* monoclinic hafnium oxide in P21/c, No. 14, silicon substituting for hafnium paired with an interstitial nitrogen atom, charge -1, at a 4-fold site of O, C1 symmetry, atom: the defect's N, with 1 O, 1 Si and 2 Hf as neighbours: DFT (r2SCAN) single-atom spring constant k_max along the stiffest direction with all other atoms clamped 30.0 eV/Å², on-site force constant along the intermediate principal axis (all other atoms fixed) 26.4 eV/Å², on-site force constant along the softest direction (all other atoms fixed) 6.70 eV/Å²
* 4H-SiC in P63mc, Mg on Si's site next to interstitial H, 4H polytype, charge 0, C1 but nearly Cs symmetry, atom: the defect's H, with 1 C and 1 Mg as neighbours: DFT (r2SCAN) (remark: a nearby empty level may soften the modes too much) single-atom spring constant k_max along the stiffest direction with all other atoms clamped 35.7 eV/Å², on-site force constant along the intermediate principal axis (all other atoms fixed) 4.40 eV/Å², on-site force constant along the softest direction (all other atoms fixed) 1.58 eV/Å²